DFT results

Calculations on Zr$_{4}$N in Cmce with DFT-r2SCAN yield a mean phonon frequency ⟨ω⟩ for Zr atoms of 163 cm^-1 and a mean phonon frequency ⟨ω⟩ for N atoms of 480 cm^-1.

Calculations on Ni$_{2}$Ca$_{3}$O$_{7}$ in Cmc2$_{1}$ with r2SCAN+U yield a centroid of the phonon DOS of 326 cm^-1, a Debye temp. (from avg. phonon frequency) of 626 K, a widest phononic band gap of 22 cm^-1, a ZPVE of 60.7 meV/atom and a c$_{v}$ at 298 K of 0.685 J/g·K.

With r2SCAN+U, we obtain for FeVO4 in Cmcm a mean phonon frequency ⟨ω⟩ for Fe atoms of 226 cm^-1, a mean phonon frequency ⟨ω⟩ for V atoms of 414 cm^-1 and a mean phonon frequency ⟨ω⟩ for O atoms of 442 cm^-1.

With r2SCAN+U, we obtain for FeTi4(PO4)6 in P-1 a mean phonon frequency ⟨ω⟩ for Fe atoms of 167 cm^-1, a mean phonon frequency ⟨ω⟩ for Ti atoms of 333 cm^-1, a mean phonon frequency ⟨ω⟩ for P atoms of 644 cm^-1 and a mean phonon frequency ⟨ω⟩ for O atoms of 509 cm^-1.

Calculations on SrSb in P-62m with r2SCAN+rVV10 yield a centroid of the phonon DOS of 101 cm^-1, a Debye temp. (from avg. phonon frequency) of 194 K, a widest phononic band gap of 8 cm^-1, a ZPVE of 18.8 meV/atom and a c$_{v}$ at 298 K of 0.233 J/g·K.

Calculations on C4H3AgN2O in P21/c, monoclinic with r2SCAN+rVV10 yield a mean phonon frequency ⟨ω⟩ for Ag atoms of 88 cm^-1, a mean phonon frequency ⟨ω⟩ for C atoms of 885 cm^-1, a mean phonon frequency ⟨ω⟩ for O atoms of 464 cm^-1, a mean phonon frequency ⟨ω⟩ for N atoms of 707 cm^-1 and a mean phonon frequency ⟨ω⟩ for H atoms of 1688 cm^-1.

Calculations on MnOHCl in Pnma with r2SCAN+U+rVV10 yield a mean phonon frequency ⟨ω⟩ for Mn atoms of 166 cm^-1, a mean phonon frequency ⟨ω⟩ for O atoms of 411 cm^-1, a mean phonon frequency ⟨ω⟩ for H atoms of 1623 cm^-1 and a mean phonon frequency ⟨ω⟩ for Cl atoms of 162 cm^-1.

With DFT-r2SCAN, we obtain for SnAl$_{2}$O$_{4}$F$_{2}$ in Pnma a mean phonon frequency ⟨ω⟩ for Al atoms of 426 cm^-1, a mean phonon frequency ⟨ω⟩ for Sn atoms of 212 cm^-1, a mean phonon frequency ⟨ω⟩ for O atoms of 519 cm^-1 and a mean phonon frequency ⟨ω⟩ for F atoms of 316 cm^-1.

With r2SCAN+U, we obtain for perovskite CrDyO$_{3}$ a mean phonon frequency ⟨ω⟩ for Dy atoms of 136 cm^-1, a mean phonon frequency ⟨ω⟩ for Cr atoms of 331 cm^-1 and a mean phonon frequency ⟨ω⟩ for O atoms of 452 cm^-1.

With DFT-r2SCAN, we obtain for SnAu$_{4}$P$_{10}$ in R3m a mean phonon frequency ⟨ω⟩ for Au atoms of 72 cm^-1, a mean phonon frequency ⟨ω⟩ for Sn atoms of 111 cm^-1 and a mean phonon frequency ⟨ω⟩ for P atoms of 323 cm^-1.

Calculations on Ta$_{2}$S in Pbcm with DFT-r2SCAN yield a mean phonon frequency ⟨ω⟩ for Ta atoms of 139 cm^-1 and a mean phonon frequency ⟨ω⟩ for S atoms of 304 cm^-1.

Calculations on Sn$_{2}$RuNiTa$_{2}$ in I-42d with DFT-r2SCAN yield a mean phonon frequency ⟨ω⟩ for Ta atoms of 134 cm^-1, a mean phonon frequency ⟨ω⟩ for Ni atoms of 219 cm^-1, a mean phonon frequency ⟨ω⟩ for Ru atoms of 210 cm^-1 and a mean phonon frequency ⟨ω⟩ for Sn atoms of 159 cm^-1.

Calculations on α-V2O5 in Pmmn with r2SCAN+rVV10 yield a mean phonon frequency ⟨ω⟩ for V atoms of 368 cm^-1 and a mean phonon frequency ⟨ω⟩ for O atoms of 448 cm^-1.

With DFT-r2SCAN, we obtain for FeTa$_{2}$B$_{2}$ in P4/mbm a mean phonon frequency ⟨ω⟩ for Ta atoms of 166 cm^-1, a mean phonon frequency ⟨ω⟩ for Fe atoms of 238 cm^-1 and a mean phonon frequency ⟨ω⟩ for B atoms of 576 cm^-1.

With DFT-r2SCAN, we obtain for Cu3CrO6 in R-3 a mean phonon frequency ⟨ω⟩ for Cu atoms of 218 cm^-1, a mean phonon frequency ⟨ω⟩ for Cr atoms of 246 cm^-1 and a mean phonon frequency ⟨ω⟩ for O atoms of 405 cm^-1.

Calculations on ThCr2Si2-type Rh$_{2}$BaAs$_{2}$ with DFT-r2SCAN yield a mean phonon frequency ⟨ω⟩ for Ba atoms of 76 cm^-1, a mean phonon frequency ⟨ω⟩ for Rh atoms of 159 cm^-1 and a mean phonon frequency ⟨ω⟩ for As atoms of 172 cm^-1.

With DFT-r2SCAN, we obtain for Cr$_{2}$ScAgO$_{8}$ in I-4m2 a mean phonon frequency ⟨ω⟩ for Ag atoms of 109 cm^-1, a mean phonon frequency ⟨ω⟩ for Sc atoms of 202 cm^-1, a mean phonon frequency ⟨ω⟩ for Cr atoms of 435 cm^-1 and a mean phonon frequency ⟨ω⟩ for O atoms of 420 cm^-1.

With DFT-r2SCAN, we obtain for GaBiSeO$_{6}$ in P-31c a mean phonon frequency ⟨ω⟩ for Bi atoms of 90 cm^-1, a mean phonon frequency ⟨ω⟩ for Ga atoms of 239 cm^-1, a mean phonon frequency ⟨ω⟩ for Se atoms of 323 cm^-1 and a mean phonon frequency ⟨ω⟩ for O atoms of 455 cm^-1.

With DFT-r2SCAN, we obtain for Zr$_{2}$Si in I4/mcm a mean phonon frequency ⟨ω⟩ for Zr atoms of 169 cm^-1 and a mean phonon frequency ⟨ω⟩ for Si atoms of 297 cm^-1.

Calculations on Y2Co3Al9 in Cmcm with DFT-r2SCAN yield a mean phonon frequency ⟨ω⟩ for Y atoms of 163 cm^-1, a mean phonon frequency ⟨ω⟩ for Co atoms of 202 cm^-1 and a mean phonon frequency ⟨ω⟩ for Al atoms of 283 cm^-1.

Calculations on thenardite-type Cd$_{2}$SiO$_{4}$ with DFT-r2SCAN yield a mean phonon frequency ⟨ω⟩ for Cd atoms of 127 cm^-1, a mean phonon frequency ⟨ω⟩ for Si atoms of 570 cm^-1 and a mean phonon frequency ⟨ω⟩ for O atoms of 460 cm^-1.

With DFT-r2SCAN, we obtain for monoclinic WZnSr$_{2}$O$_{6}$ a mean phonon frequency ⟨ω⟩ for Sr atoms of 128 cm^-1, a mean phonon frequency ⟨ω⟩ for Zn atoms of 175 cm^-1, a mean phonon frequency ⟨ω⟩ for W atoms of 195 cm^-1 and a mean phonon frequency ⟨ω⟩ for O atoms of 412 cm^-1.

Calculations on Tm2MgSe4 in Fd-3m with r2SCAN+rVV10 yield a mean phonon frequency ⟨ω⟩ for Tm atoms of 103 cm^-1, a mean phonon frequency ⟨ω⟩ for Mg atoms of 233 cm^-1 and a mean phonon frequency ⟨ω⟩ for Se atoms of 143 cm^-1.

With DFT-r2SCAN, we obtain for orthorhombic CoTe$_{2}$ in Pnnm a mean phonon frequency ⟨ω⟩ for Co atoms of 181 cm^-1 and a mean phonon frequency ⟨ω⟩ for Te atoms of 119 cm^-1.